Task: estimate the HISS result for a Si dangling bond (two C, one N back bonds) with the Si exchanged for Sb, near the nitrided SiO2–4H-SiC(11-20) interface (0.7 Å into the 4H-SiC from interface 1) (remark: one site in one model; shallow levels aren't counted).
Answer: stable net charge throughout the forbidden gap of the 4H polytype of SiC 0.00 e